PBEsol predicts that L12 Ni₃Ge has a phonon-limited resistivity along the most conductive direction at 300 K of 36.22 μΩ cm, a resistivity anisotropy ρ_max/ρ_min of 1.00, an electron-phonon resistivity at 77 K in the Ziman approximation of 5.25 μΩ cm, a temperature coefficient of resistivity (TCR) due to electron-phonon scattering at 300 K of 0.366 % per K, a Drude transport lifetime τ_tr at T = 300 K of 43.6 fs and a Drude plasma frequency ω_p from PBEsol of 1.76 eV.
r2SCAN predicts that VSiO₃ (C2/c) has a mass density of 4.05 g/cc, an E_hull (compound itself excluded from the hull) of 35 meV atom⁻¹ and a cohesive energy E_c of 6.28 eV per atom.
r2SCAN gives the (201̄) surface of Fe₁₃Ge₂ (C2/m) a surface energy γ of 2.1 J/m2.
r2SCAN predicts that Pr₂Tc (Pnma) (ISPIN = 1) (remark: 4f levels left out) has a calculated band gap of 0.0 eV.
r2SCAN, from the Fermi surface predicts that TiTa3C4 (Pm-3m) has a mean plasma frequency of 7.21 eV.
AMSET (on HSE06's bands) gives Ga₂GeTe (I4̄2d) a μ_e in the photodiode of 6275.5 cm² V⁻¹ s⁻¹ and a mobility μ_p of holes in the photodiode material of 295.8 cm² V⁻¹ s⁻¹.
r2SCAN gives the (103) surface of GdFe₂Ge₂ (I4/mmm) a surface energy γ of 1.2 J/m2.
PBEsol, from the optical spectrum predicts that NdCo₂Ge₂ (I4/mmm) (wavelength: 633, thickness: 10) has a plasma frequency of the Drude term of 3.85 eV.
r2SCAN, harmonic predicts that CdIn₇ (Fm3̄m) has a maximum phonon frequency (r2SCAN) of 119 1/cm, a lowest wavenumber of the cell-doubling phonons calculated with r2SCAN (negative if imaginary) of 21 1/cm, a band-edge frequency ratio f_upper/f_lower of the first phononic bandgap calculated with r2SCAN (1 if no gap exists) of 1 and a volumetric lattice heat capacity C_V/V at 298 K from r2SCAN harmonic phonons of 1.593 MJ/(m³·K).
PBEsol gives the (001) surface of Co₅Rh (Cm) a surface energy γ of 2.6 J/m2.
PBEsol predicts that the (111) surface of Nb₅Ge₄ (Pnma) has a surface energy γ of 1.8 J/m2.
r2SCAN gives Ni₄Cu₃Si (I4/mmm) a V/N of 11 A^3/atom.
r2SCAN predicts that Ca6TiO8 (Fm-3m) has a net spin moment of 0.0 Bohr magnetons per atom.
anisotropic Eliashberg theory in PBEsol gives Pb2La4I3 (P-3m1) an anisotropic Eliashberg T_c of 0.0 K.
r2SCAN+rVV10 predicts that TiSn₉O₂₀ (C2/m) has a r2SCAN-BTE phonon thermal conductivity at 300 K, maximised over all directions of 28.67 W m⁻¹ K⁻¹.
r2SCAN+rVV10 gives GaAlSe2 (P-6m2) a calculated band gap of 1.4 eV.